DFT results

PBEsol gives Hg₄Zn₃Se₂Te₅ (R3m, #160) ([11̄00]–[0001] shear strain: +1.5%) a strain energy Es of 0.327 meV atom⁻¹ and a shear stress component of 0.234 GPa.
vdW-DF3-opt1 predicts that HfMo5 (Cmmm) has an electronic density of states near the Fermi level (within about 0.2 eV) of 0.475 states/eV per atom.
PBEsol gives Au₂B (gold boride) (Pnnm, #58) (4 GPa) a calculated E_gap of 0.00 eV.
LDA predicts that Hf₂Zr₂CN₃ (R3̄m, #166) has a calculated E_gap of 0.00 eV.
HSE06 predicts that CaHf2Pt3 (P4/mmm) (remark: doubtful: it includes the strain energy of another functional's geometry) has a formation energy from the elements of -1.14 eV atom⁻¹.
HSE06 predicts that γ-CuTi-type TiAg (+1.6% axial strain in the [110] direction) (remark: doubtful) has a Fermi-surface average of vF of 5.327 10⁵ m/s.
vdW-DF-cx gives C32H30O8S2 (P-1) (at 0.5 GPa) (remark: doubtful: the result may have an error that comes from the set-up or the analysis) an electron band mass of 4.23 m0.
r2SCAN gives ZnY₂Pd₃ intermetallic (P4/mmm, #123) an atomic volume of 19.0 Å³/atom.